Computed values

With r2SCAN+rVV10, we obtain for monoclinic Cr3 Fe1 O12 Tb4(41-1) (P2₁/c) (remark: 4f levels left out) an ionization energy of 5.2 eV.

With DD-r2SCANH with spin-orbit coupling, we obtain for rhombohedral Ag3 Ir5 S9 (R-3) a calculated band gap of 1.5 eV.

With HSE06, we obtain for GeSi7 (P-43m) a calculated band gap of 1.0 eV.

Calculations on tetragonal Be1 C4 N2 Si5 (P-4m2) (carriers: electrons) with PBEsol, with HSE06's band energies yield an acoustic phonons' share of the electrons' resistance, to the nearest 5% of 20 % and an electrons' density-of-states mass on HSE06's bands of 0.68 mₑ.

Calculations on Sr7Sn2Bi2 (R-3m) (temperature: 900, bands: hse06, carriers: holes, doping: 19) with strained cells' stresses (r2SCAN) yield a longitudinal modulus, as AMSET was given it of 46 GPa.

With r²SCAN, we obtain for orthorhombic B6 Ru1 Y2(231) (Pbam) a surface energy of 2.3 J/m2.

Calculations on monoclinic S2 Se1 Zn3 (Cc) with r²SCAN yield a volume of 21 Å³/atom.

Calculations on tetragonal Al2 Fe5 Si6 (I-4) with r²SCAN yield a calculated least direct gap of 0.64 eV.

With r²SCAN, we obtain for hexagonal Mg2 Mo5 N10 Ru1 Zn2 (P6₃/mmc) (remark: the magnetic order is undecided) a net moment of 0.0 μB/atom.

Calculations on tetragonal Ge1 Lu1 Ni2 Sn1 V1 (P-4m2) (temperature: 300) with Boltzmann equation in PET-MAD, on a structure that the potential relaxed and DFT didn't yield a mean lattice thermal conductivity at 300 K by the Boltzmann equation in a learned potential of 8.40 W/(m K), a lattice thermal conductivity in its best direction at 300 K by the Boltzmann equation in a learned potential of 9.11 W/(m K), a lattice thermal conductivity in its worst direction at 300 K by the Boltzmann equation in a learned potential of 6.98 W/(m K), a ratio of the best direction's lattice thermal conductivity to the worst's at 300 K by the Boltzmann equation in a learned potential of 1.31, a mean lattice thermal conductivity with one isotope of each element at 300 K by the Boltzmann equation in a learned potential of 8.56 W/(m K) and a mean width of the phonons, as a share of their frequency, at 300 K by the Boltzmann equation in a learned potential of 0.85 %.

With a thermal average over PBEsol's bands (fitted to HSE06's, with spin-orbit coupling), we obtain for tetragonal As4 S4 Si1 (I-4) (carriers: holes) a holes' conductivity mass on HSE06's bands of 0.811 mₑ.

Calculations on hexagonal B3 Be1 Sc2 (P6/mmm) with r²SCAN yield an energy of formation of -0.6 eV/atom.

Calculations on monoclinic N5 Sm4 Ta1(100) (C2/m) with r²SCAN yield a surface energy of 1.4 J/m2.

Calculations on tetragonal Al2 Mg1 Te4 (I-4) with Meep, on r2SCAN+rVV10 with the gap of HSE06 yield a wire-grid extinction ratio at 248 nm of 45.1 dB and a wire-grid transmittance at 248 nm of 33 %.

With HSE06, we obtain for trigonal Al4 P4 S1 Zn1 (P3m1) a complexity factor of the electrons in HSE06 of 8.2, an electron mass in HSE06, in the lightest direction of 0.26 mₑ, a least vertical distance from the electrons' band to the next, near its edge, in HSE06 of 0.28 eV, an assured complexity factor of the electrons in HSE06 of 8.2, an assured density-of-states mass of the electrons in HSE06 of 1.58 mₑ and a least vertical distance from the electrons' band to the next, near its edge, in HSE06, up to 5 eV of 0.28 eV.

With r²SCAN, we obtain for orthorhombic Ba2 O5 W1 (Pnma) a density of 7.28 g/cm³, an energy above competing phases of -23 meV/atom and a cohesive energy of 6.23 eV/atom.

With r2SCANh, we obtain for tetragonal Ga1 N5 Th3 (P4/ncc) an electronic permittivity of 7.58, a lowest optical vibration at Γ of 32 cm⁻¹ and a highest vibration at Γ, with the longitudinal shift of 746 cm⁻¹.

With HSE06, we obtain for triclinic praseodymium orthoborate (P-1) a density of 5.20 g/cm³ and an energy above competing phases of 7 meV/atom.

With r2SCAN+U, we obtain for hexagonal barium zirconium trisulfide(10-10) (P6₃/mmc) an ionization energy of 5.2 eV.

Calculations on orthorhombic Cs2 Mn1 O2 (Ibam) (temperature: 300) with Boltzmann equation in the hybrid HSE06 yield a mean width of the phonons, as a share of their frequency, at 300 K by the Boltzmann equation in HSE06 of 13.80 %.

Calculations on tetragonal Ti2 V2 W3 Zn1 (P4mm) with r²SCAN yield a shear modulus of 57 GPa and a Young's modulus of 156 GPa.

With r²SCAN, we obtain for cubic scandium dodecaboride(210) (Fm-3m) a surface energy of 2.8 J/m2.

With r2SCAN+rVV10, we obtain for orthorhombic Cs2 In1 Sb2 (Cmcm) a volume of 45 Å³/atom.

With r²SCAN, we obtain for Hf3SiO8 (C2) a net moment of 0.0 μB/atom.

With r²SCAN, we obtain for tetragonal Co2 Ga3 Mn5 V2 (I-4m2) a net moment of 0.1 μB/atom.

Calculations on mitrofanovite Pt₃Te₄ (R-3m) with optB86b-vdW yield a density of 10.92 g/cm³, an energy above competing phases of -6 meV/atom and a states at Fermi level of 0.31 per eV per atom.

With HSE06, we obtain for hexagonal B1 Ir1 O3 (P6₃/m) a calculated band gap of 3.0 eV.

Calculations on monoclinic Al1 B2 Ga1 O6 (P2₁/c) with r²SCAN yield an energy of formation of -2.6 eV/atom.

Calculations on SnSO4 (P-1) with r2SCAN+rVV10 yield a density of 4.24 g/cm³, an energy above competing phases of 72 meV/atom and a cohesive energy of 4.49 eV/atom. In the lab, SnSO4 (Pnma) shows a density of 4.2 g/cm³.

Calculations on trigonal Ga1 O3 Si1 (P-31m) with r²SCAN yield a calculated band gap of 4.6 eV.

Calculations on cubic As1 Mg6 P3 (Ia-3) with r²SCAN yield a shear modulus of 35 GPa and a Young's modulus of 87 GPa.

With r2SCAN+D4, we obtain for trigonal N2 Sc2 Ti1 (P-3m1) a shear modulus of 74 GPa and a Young's modulus of 190 GPa.